First-principles data

Q: What does MACE-MPA-0 (machine-learned potential) give for a neutral N-site vacancy in NbTiCN (space group P4/mmm) (pure-element reservoirs, 32-atom supercell)?
A: The defect formation energy is 2.28 eV.

Q: What does PW91 give for a (001) film of TeO2 (about 9 Å thick, with Si for the outermost Te)?
A: The electron affinity (EA) is 3.11 eV.

Task: estimate the DFT-PBE result for a Bi-for-Te substitution in wurtzite cadmium telluride (5.56% Bi doping, -3% biaxial strain in the (0001) plane) (remark: doubtful).
Answer: net spin magnetic moment per cell 0.499 Bohr magnetons and maximum local spin moment 0.109 Bohr magnetons

Task: estimate the DFT-PBE result for an isolated sheet of SnGeBi<sub>2</sub>Sb<sub>2</sub>Te<sub>8</sub> (remark: doubtful).
Answer: E<sub>vac</sub> − E<sub>VBM</sub> 4.86 eV

Q: What does MACE-MPA-0 (machine-learned potential) give for Sn<sub>2</sub>AuIrZr<sub>2</sub> (space group R3m) (remark: without LO-TO splitting)?
A: The ω<sub>max</sub>(Γ) is 179 cm-1.

Q: What does DFT-PBE give for Mo3CP2 (space group R32)?
A: The electronic density of states near the Fermi level (within about 0.4 eV) is 0.428 states/eV per atom.

Q: What does PBE+D3(BJ) give for a neutral Ga vacancy (site 4 of 4) in Ga4TeSe2S (space group P3m1) (32-atom cell, from the pure elements)?
A: The defect formation energy is 2.51 eV.

Q: What does DFT-HSE06 give for a (110)-cut slab of aluminum arsenide (around 8 Å in thickness)?
A: The calculated E<sub>g</sub> (direct) is 2.347 eV.

Task: estimate the DFT-PBE result for a (010)-oriented surface of KSb (space group P2<sub>1</sub>/c) (d<sub>slab</sub> = 7.1 Å).
Answer: avg. NN distance r<sub>NN</sub> 3.147 Å, extent of the slab's atomic coordinates along the surface normal 5.765 Å and smallest interatomic separation 2.736 Å

Q: What does DFT-PBE give for a (001)-cut slab of scandium antimonide (around 12 Å in thickness)?
A: The a-axis length is 4.156 Å, the avg. NN distance r<sub>NN</sub> is 2.904 Å and the thickness between the outermost atoms is 9.152 Å.

Task: estimate the PBE+D3(BJ) result for Be<sub>8</sub>SbTe<sub>7</sub> (space group Fmm2) (dopants on nearby sites).
Answer: net spin magnetic moment per cell 0.000 Bohr magnetons and maximum local spin moment 0.000 Bohr magnetons

Task: estimate the DFT-PBE result for SnPbSTe (space group R3m).
Answer: average volume per atom 30.0 A^3/atom

Task: estimate the DFT-PBE result for a Zn-for-Al substitution (next to 3 Ag and 9 Al) in Al<sub>5</sub>Ag<sub>2</sub>Co (space group P-3m1) (1-in-20 replacement).
Answer: electronic density of states near the Fermi level (within about 0.4 eV) 0.452 states/eV per atom, DOS spin polarization near E<sub>F</sub> -10.73 %, net spin magnetic moment per cell 2.479 Bohr magnetons and maximum local spin moment 0.660 Bohr magnetons

Task: estimate the PBE+D3(BJ) result for In4Te3S (space group Pm) (remark: doubtful: the gap is so narrow that the bands may be inverted).
Answer: hole effective mass (harmonic mean over directions) 0.182 m0

Q: What does MACE-MPA-0+D3(BJ) (machine-learned potential) give for MoW<sub>3</sub>S<sub>4</sub>TeSe<sub>3</sub> (space group Pm)?
A: The E<sub>f</sub> is -0.70 eV per atom.

Measurements on undoped WO3 (phase not stated) find a band gap of 2.6 eV (direct).
Task: estimate the DFT-HSE06 result for a F-for-O substitution (next to 1 W) in tungsten(VI) oxide (space group P-42<sub>1</sub>m) (1-in-24 replacement).
Answer: calculated largest energy gap near the Fermi level 1.989 eV and calculated energy separation between the highest filled and lowest empty states 0.000 eV

Q: What does DFT-PBE give for a neutral vanadium-site vacancy in A15 AlV<sub>3</sub> (32-atom simulation cell, V-rich chemical potentials)?
A: The defect formation energy is 2.10 eV.

Q: What does DFT-r2SCAN give for a (110)-oriented surface of Ru<sub>2</sub>TaTi (space group P4/mmm) (d<sub>slab</sub> = 6.5 Å)?
A: The avg. NN distance r<sub>NN</sub> is 2.643 Å, the extent of the slab's atomic coordinates along the surface normal is 4.500 Å and the smallest interatomic separation is 2.586 Å.

Task: estimate the DFT-PBE result for a (100)-oriented surface of In<sub>2</sub>Au (space group P4/nmm) (d<sub>slab</sub> = 5.3 Å).
Answer: work function 4.04 eV

Task: estimate the DFT-PBEsol result for a La-for-Sr substitution in ZnSrNF (space group P4/nmm) (12.5% La-doped).
Answer: a-axis length 3.657 Å, unit-cell parameter c 8.423 Å and relative change in mean atomic volume 0.478 %

Q: What does DFT-PBE give for a Pd-for-Ni substitution (next to 10 Al and 2 Ni) in Al<sub>4</sub>Ni<sub>3</sub> (space group C2/m) (8.33% Pd-doped)?
A: The electronic density of states near the Fermi level (within about 0.4 eV) is 0.262 states/eV per atom.

Q: What does DFT-PBEsol give for a (11-20)-oriented surface of Zn<sub>2</sub>CdMgS<sub>4</sub> (space group P3m1) (d<sub>slab</sub> = 3.9 Å)?
A: The surface energy per unit area is 0.40 J/m2.

Task: estimate the DFT-PBEsol result for neutral antisite Si on the Sn sublattice (site 2 of 3) in ordered Sn<sub>1.5</sub>Si<sub>1.5</sub>N<sub>4</sub> (space group Pm) (pure-element reservoirs, 28-atom supercell).
Answer: defect formation energy -3.86 eV

Q: What does DFT (LDA) give for Zn<sub>2</sub>Mg<sub>2</sub>SiGeO<sub>8</sub> (space group Imm2) (remark: doubtful: it includes the strain energy of another functional's geometry)?
A: The E<sub>f</sub> is -2.38 eV per atom.